First-principles data

[PBEsol] rhombohedral RbIrS2 in R-3m: ΔE_f = -0.44 eV per atom
[LDA] trigonal SnBi4S7 in P-3m1: ΔE_f = -0.47 eV per atom
[HSE06] tetragonal LiNa3I4 in I-42m: calculated bandgap = 4.88 eV
[HSE06] rhombohedral Cd4SnSe2Te3 in R3m: atomic volume = 26.6 Å³ per atom